Formula, Space group, System, Functional, Remark, Formation enthalpy [eV]
Pt2Ti2Mg, "P4/mbm, tetragonal", "neutral interstitial carbon (C_{i}), pure-element reservoirs, 30-atom supercell", hybrid DFT (HSE06), doubtful: it includes the strain energy of another functional's geometry, -0.08
Pd9AgBi2, P4/mmm, "neutral Pd-on-Bi antisite, 24-atom cell, from the pure elements", BLYP, doubtful: it includes the strain energy of another functional's geometry, -0.03
BiCaO3, "C2/c, monoclinic", "neutral bismuth monovacancy (V_{Bi}) (site 1 of 2), pure-element reservoirs, 40-atom supercell", DFT (r2SCAN), -, 5.39
Ta2W2Ru, I4/mmm, "neutral Ru-on-Ta antisite, 25-atom cell, from the pure elements", MS2, doubtful: it includes the strain energy of another functional's geometry, 1.32